Calculated properties

Compound	Theory	Remark	Result
amorphous W₀.₅₇Ta₀.₄₃	r2SCAN meta-GGA	a learned potential made the glass	density 17.41 g/cm³; mean coordination 12.8; mean bond length 2.940 Å; formation energy 0.281 eV/atom
amorphous Ge₀.₁₉Sb₀.₂₁Te₀.₆	r2SCAN meta-GGA	a learned potential made the glass	static dielectric constant 36.0